At the G0W0@ωB97X-D3(BJ)//ωB97X-D3(BJ) level, gaseous InCl2(hfac) (name: dichloro(hexafluoroacetylacetonato)indium) (remark: not checked against measurements) shows a BE of occupied level 20 (levels counted from the highest, degeneracies grouped) of 21.0 eV, a BE of occupied level 21 (levels counted from the highest, degeneracies grouped) of 21.8 eV, a BE of occupied level 22 (levels counted from the highest, degeneracies grouped) of 22.7 eV, a BE of occupied level 23 (levels counted from the highest, degeneracies grouped) of 24.4 eV, a BE of occupied level 24 (levels counted from the highest, degeneracies grouped) of 24.4 eV and a BE of occupied level 25 (levels counted from the highest, degeneracies grouped) of 24.6 eV.
At the G0W0@ωB97X-D3(BJ)//ωB97X-D3(BJ) level, gaseous GeCl3(Me-amd) (name: trichloro(N,N'-dimethylacetamidinato)germane) (remark: not checked against measurements) shows a BE of occupied level 20 (levels counted from the highest, degeneracies grouped) of 22.0 eV, a BE of occupied level 21 (levels counted from the highest, degeneracies grouped) of 24.0 eV, a BE of occupied level 22 (levels counted from the highest, degeneracies grouped) of 24.3 eV, a BE of occupied level 23 (levels counted from the highest, degeneracies grouped) of 24.4 eV, a BE of occupied level 24 (levels counted from the highest, degeneracies grouped) of 24.4 eV and a BE of occupied level 25 (levels counted from the highest, degeneracies grouped) of 25.3 eV.
According to G0W0@ωB97X-D3(BJ)//ωB97X-D3(BJ), gaseous ZnMe(dmae) (name: (2-dimethylaminoethoxo)(methyl)zinc) (remark: not checked against measurements) has a BE of occupied level 20 (levels counted from the highest, degeneracies grouped) of 23.7 eV, a BE of occupied level 21 (levels counted from the highest, degeneracies grouped) of 23.8 eV, a BE of occupied level 22 (levels counted from the highest, degeneracies grouped) of 28.8 eV and a BE of occupied level 23 (levels counted from the highest, degeneracies grouped) of 29.6 eV.
According to G0W0@ωB97X-D3(BJ)//ωB97X-D3(BJ), gaseous Sn(NEtMe)4 (name: tetrakis(ethylmethylamido)tin) (remark: not checked against measurements) has a BE of occupied level 20 (levels counted from the highest, degeneracies grouped) of 19.1 eV, a BE of occupied level 21 (levels counted from the highest, degeneracies grouped) of 19.7 eV, a BE of occupied level 22 (levels counted from the highest, degeneracies grouped) of 21.3 eV, a BE of occupied level 23 (levels counted from the highest, degeneracies grouped) of 23.7 eV and a BE of occupied level 24 (levels counted from the highest, degeneracies grouped) of 27.1 eV.